| Formula | Symmetry | Case | Method | Remark | Result |
|---|---|---|---|---|---|
| I2 adsorbed on Si-terminated CoSi2(111) | - | - | rev-vdW-DF2 | this method missed its lab check; some starts fell apart, so it may be short-lived | adsorption energy ΔE_ads (exothermic negative) -1.12 eV; formation energy (reference species: HI(g), H₂(g)) -1.10 eV |
| Ru | P6₃/mmc, #194 | (0001) cleavage through a layer of substitutional Ca on Ru sites, Γ_Ca = 3.95 nm⁻² (1 per 4 primitive 2D cells), cell charge q = 0, cleaved between atomic planes spaced by 2.13 Å | r2SCAN | - | decohesion energy without relaxation at a separation of 0.25 Å beyond the equilibrium interplanar spacing 0.364 J m-2; decohesion energy without relaxation at a separation of 0.45 Å beyond the equilibrium interplanar spacing 0.932 J m-2; decohesion energy without relaxation at a separation of 0.58 Å beyond the equilibrium interplanar spacing 1.340 J m-2; decohesion energy without relaxation at a separation of 0.65 Å beyond the equilibrium interplanar spacing 1.561 J m-2; decohesion energy without relaxation at a separation of 0.9 Å beyond the equilibrium interplanar spacing 2.314 J m-2; decohesion energy without relaxation at a separation of 1.4 Å beyond the equilibrium interplanar spacing 3.490 J m-2 |